DFT results

[LDA] tetragonal GaAlP₂ (space group #115), neutral gallium vacancy (VGa), simulation box of 32 atoms (remark: doubtful: the moment doesn't fit the electron count, so bands are partly filled on this k-mesh): net spin magnetisation per cell = 1.667 μB, highest spin moment of any atom = 0.119 μB
[r2SCAN0] trigonal MgCd₃Zn₂S₆ (space group #156), lithium replacing cadmium (LiCd) (site 2 of 3), 1 out of 9 (remark: doubtful): net spin magnetisation per cell = 0.000 μB, highest spin moment of any atom = 0.007 μB
[r²SCAN] tetragonal KLiSe (space group #129), cadmium replacing lithium (CdLi), 1 out of 16 (remark: doubtful): net spin magnetisation per cell = 1 μB, highest spin moment of any atom = 0.195 μB
[GGA-PBE] w-boron nitride (space group #186), sulfur replacing nitrogen (SN), 1 out of 36 (remark: doubtful: the moment doesn't fit the electron count, so bands are partly filled on this k-mesh): net spin magnetisation per cell = 0.778 μB, highest spin moment of any atom = 0.037 μB
[r²SCAN] defect chalcopyrite cadmium selenogallate (space group #82), neutral gallium vacancy (VGa) (site 1 of 2), simulation box of 35 atoms: net spin magnetisation per cell = 1 μB, highest spin moment of any atom = 0.128 μB
[r²SCAN] monoclinic MgHfSi₂O₇ (space group #5), aluminum replacing silicon (AlSi), 1 out of 6: net spin magnetisation per cell = 1 μB, highest spin moment of any atom = 0.354 μB
[LDA] monoclinic CdMnO₂ (space group #12), neutral manganese vacancy (VMn), simulation box of 32 atoms (remark: doubtful: the moment doesn't fit the electron count, so bands are partly filled on this k-mesh): net spin magnetisation per cell = 5.506 μB, highest spin moment of any atom = 4.475 μB
[PBE+U] Na₂NiAlF₇ weberite, neutral nickel vacancy (VNi), simulation box of 44 atoms (remark: doubtful): net spin magnetisation per cell = 8 μB, highest spin moment of any atom = 2.217 μB
[LDA] triclinic LaScTa₂O₈ (space group #1), phosphorus replacing oxygen (PO) (site 3 of 8), 1 out of 16: net spin magnetisation per cell = 1 μB, highest spin moment of any atom = 0.329 μB
[r²SCAN] ilmenite-type MnGeO3 (space group R-3), B substituting for Ge, 1 in 8 (remark: doubtful): net spin magnetisation per cell = 0.004 μB, highest spin moment of any atom = 4.487 μB
[HSE06] In₅GaS₆, germanium replacing indium (GeIn) (site 2 of 3) in a sheet, 1 out of 15 (remark: doubtful): net spin magnetisation per cell = 1 μB
[LDA] trigonal Ga₄SbAs₃ (space group #156), neutral gallium vacancy (VGa) (site 4 of 4), simulation box of 32 atoms (remark: doubtful): net spin magnetisation per cell = 0.197 μB, highest spin moment of any atom = 0.048 μB
[GGA-PBEsol] Ba2SbI (space group P3m1), neutral I vacancy, 36-atom cell: net spin magnetisation per cell = 1.002 μB, highest spin moment of any atom = 0.024 μB
[GGA-PBEsol] rhombohedral GeSi₅N₈ (space group #166), carbon replacing nitrogen (CN) (next to 4 Si), 12.5% C-doped (remark: doubtful): net spin magnetisation per cell = 0.425 μB, highest spin moment of any atom = 0.225 μB
[r²SCAN] InGa3Al2N6 (space group P3m1), Cd substituting for Al (site 2 of 2), 1 in 6 (remark: doubtful: the moment doesn't fit the electron count, so bands are partly filled on this k-mesh): net spin magnetisation per cell = 0.747 μB, highest spin moment of any atom = 0.175 μB
[PBE0] trigonal TiSnS₄ (space group #156), indium replacing tin (InSn), 1 out of 4 (remark: doubtful): net spin magnetisation per cell = 0.500 μB, highest spin moment of any atom = 0.059 μB
[GGA-PBEsol] rhombohedral Ge₃Si₃N₈ (space group #146), neutral germanium vacancy (VGe), simulation box of 28 atoms: net spin magnetisation per cell = 4 μB
[PBE+D3(BJ)] 3C-carborundum, neutral interstitial carbon (Cᵢ), simulation box of 54 atoms (remark: doubtful: the moment doesn't fit the electron count, so bands are partly filled on this k-mesh): net spin magnetisation per cell = 0.963 μB, highest spin moment of any atom = 0.165 μB
[GGA-PBEsol] trigonal CdZn₃O₄ (space group #156), copper replacing zinc (CuZn) (site 2 of 3), 1 out of 12: net spin magnetisation per cell = 1.062 μB, highest spin moment of any atom = 0.555 μB
[PBE+D3] cubic perovskite rubidium magnesium trifluoride (space group #221), neutral magnesium vacancy (VMg), simulation box of 40 atoms: net spin magnetisation per cell = 1.998 μB, highest spin moment of any atom = 0.234 μB
[PBE+D3(BJ)] rhombohedral MnBi₂Te₄ (space group #166), copper replacing manganese (CuMn), 1 out of 4 (remark: doubtful: the moment doesn't fit the electron count, so bands are partly filled on this k-mesh): net spin magnetisation per cell = 14.13 μB, highest spin moment of any atom = 4.066 μB
[GGA-PBEsol] monoclinic Ga₃P₂As (space group #8), neutral gallium vacancy (VGa) (site 4 of 6), simulation box of 36 atoms (remark: doubtful): net spin magnetisation per cell = 0.497 μB, highest spin moment of any atom = 0.054 μB
[GGA-PBEsol] LiMnF3 (space group R-3), Cd substituting for Li, 1 in 8: net spin magnetisation per cell = 0.926 μB, highest spin moment of any atom = 4.533 μB
[GGA-PBEsol] monoclinic Rb₄Pd₃Ni₃S₈ (space group #5), gallium replacing nickel (GaNi) (site 3 of 3), 1 out of 6: net spin magnetisation per cell = 0.994 μB, highest spin moment of any atom = 0.590 μB